{"formula": "clean InAs(001)-β2(2×4)", "case": "reaction PH3(g) → PH2* + H* (dissociative adsorption; PH2 goes to the In atom and H to the As atom) at a threefold atom at the trench's edge and the dimer atom that it bears (bare In and bare As), 2.96 nm² cell", "xc": "r²SCAN+rVV10", "d(P–In) at the TS (bond formed) [Å]": 2.59, "d(H–As) at the TS (bond formed) [Å]": 1.81, "transition-state interatomic distance of the P–H bond broken in the reaction [Å]": 1.74, "lower bound on the imaginary frequency of the transition state [cm^-1]": 835}